rhombohedral Hf3TaC4 (No. 166) was studied in PBE, where its density of electronic states g(E) within roughly 0.4 eV on either side of the Fermi level equals 0.208 states/eV per atom.
Within rSCAN, hexagonal Ti5Si3 (No. 193) is found to have a density of electronic states g(E) within roughly 0.4 eV on either side of the Fermi level of 0.642 states/eV per atom.
tetragonal MnCoPd3Pt3 (No. 115) was studied in PBE, where its density of electronic states g(E) within roughly 0.4 eV on either side of the Fermi level equals 1.119 states/eV per atom, its near-EF spin polarization equals -26.42 % and its maximum site-projected spin moment equals 3.635 μB.
A neutral Cd vacancy (V_Cd) in rhombohedral PbCdTe2 (No. 166) (28-atom supercell) was studied in PBE (remark: doubtful), where its density of electronic states g(E) within roughly 0.4 eV on either side of the Fermi level equals 0.322 states/eV per atom.